DFT results

one Hf atom on free-standing monolayer h-BN with a single B vacancy whose 3 rim atoms are replaced by O, at the transition state for passing through by r2SCAN+rVV10 → d⊥ from the sheet mid-plane 0.55 angstrom, Bader partial charge of hafnium 1.57 e, m_Hirshfeld(Hf) 1.10 μB, net magnetic moment (spin) 2 μB, d_min(Hf–O) 2.03 angstrom, d_min(Hf–B) 2.12 angstrom
one W atom on free-standing monolayer 1H-MoSe2 with two neighbouring empty Se columns, at the transition state for passing through by r2SCAN+rVV10 → d⊥ from the sheet mid-plane 1.42 angstrom, Bader partial charge of tungsten 0.56 e, m_Hirshfeld(W) 0.61 μB, net magnetic moment (spin) 0 μB, d_min(W–Mo) 2.45 angstrom, d_min(W–Se) 2.47 angstrom
one Ru atom on free-standing monolayer 1H-MoS2 with Re in place of one Mo, where it lands by r2SCAN+rVV10 (remark: this method missed its lab check) → d⊥ from the sheet mid-plane 2.64 angstrom
single Pd atom on unsupported pristine trigonal-prismatic (1H) monolayer WSe₂ at 2% equibiaxial tensile strain, at its adsorption site by r2SCAN+rVV10 (remark: this method missed its lab check) → d⊥ from the sheet mid-plane 2.86 angstrom
single Ni atom on unsupported pristine trigonal-prismatic (1H) monolayer WSe₂ at 6% equibiaxial tensile strain, at the energy maximum along the penetration reaction coordinate by r2SCAN+rVV10 → d⊥ from the sheet mid-plane 0.00 angstrom, Bader partial charge of nickel 0.00 e, m_Hirshfeld(Ni) 0.00 μB, net magnetic moment (spin) 0 μB, d_min(Ni–W) 2.32 angstrom, d_min(Ni–Se) 2.59 angstrom
one Rh adatom on free-standing monolayer 1H-MoS₂ with a 21.8° pentagon/heptagon tilt grain boundary (S-S bonded), at its adsorption site by r2SCAN+rVV10 (remark: this method missed its lab check) → d⊥ from the sheet mid-plane 1.29 angstrom
one Ir atom adsorbed on 6% biaxially tensile-strained free-standing pristine monolayer h-BN, at the energy maximum along the penetration reaction coordinate by r2SCAN+rVV10 → d⊥ from the sheet mid-plane 0.29 angstrom, Bader partial charge of iridium -0.15 e, m_Hirshfeld(Ir) 0.67 μB, net magnetic moment (spin) 1 μB, d_min(Ir–B) 1.88 angstrom, d_min(Ir–N) 1.92 angstrom
one Nb adatom on free-standing monolayer 1H-MoS₂ with a 21.8° pentagon/heptagon tilt grain boundary (Mo-Mo bonded), at its adsorption site by r2SCAN+rVV10 (remark: this method missed its lab check) → d⊥ from the sheet mid-plane 1.68 angstrom